Computed values

cubic TlCr (space group #227); HSE; ΔE$_f$ 0.27 eV atom⁻¹
tetragonal CoCuSe$_2$ (space group #115); LDA (remark: not the ground state; doubtful: it includes the strain energy of another functional's geometry); ΔE$_f$ -0.02 eV atom⁻¹
orthorhombic ordered Co$_2$HfSi$_{1.5}$Ge$_{0.5}$ (space group #38); LDA (remark: doubtful: it includes the strain energy of another functional's geometry); ΔE$_f$ -0.78 eV atom⁻¹
CaMg2Ir (space group Cmcm); r²SCAN; ΔE$_f$ -0.39 eV atom⁻¹
rhombohedral InB$_2$Al$_4$N$_7$ (space group #160); r²SCAN; ΔE$_f$ -0.99 eV atom⁻¹
trigonal NiPt$_2$Ru$_3$ (space group #156); r²SCAN; ΔE$_f$ 0.08 eV atom⁻¹
monoclinic SnNb$_2$Te$_6$ (space group #12); rVV10; ΔE$_f$ -0.28 eV atom⁻¹
tetragonal Al$_2$AgSe$_4$ (space group #111); r²SCAN; ΔE$_f$ -0.71 eV atom⁻¹
Sc5Ni4Ga (space group P4/mmm); PET-OMat-S (machine-learned potential); ΔE$_f$ -0.53 eV atom⁻¹
tetragonal AgNi$_4$Ca$_2$As$_3$ (space group #115); r²SCAN; ΔE$_f$ -0.58 eV atom⁻¹
Ba3Mg2Cu2As4 (space group P-3m1); optB88-vdW; ΔE$_f$ -0.93 eV atom⁻¹
orthorhombic InAgTeS (space group #24); LDA (remark: doubtful: it includes the strain energy of another functional's geometry); ΔE$_f$ -0.29 eV atom⁻¹
joséite-B (Bi$_4$Te$_2$S); r²SCAN+D3(BJ)-ATM; ΔE$_f$ -0.25 eV atom⁻¹
C6H12AgN2O8 (space group P-1); vdW-DF-cx (remark: doubtful: it includes the strain energy of another functional's geometry); ΔE$_f$ -0.55 eV atom⁻¹
monoclinic AgAuC$_4$N$_4$ (space group #13); r²SCAN (remark: doubtful: it includes the strain energy of another functional's geometry); ΔE$_f$ 0.56 eV atom⁻¹
YPdAu4 (space group Cmcm); HSE; ΔE$_f$ -0.57 eV atom⁻¹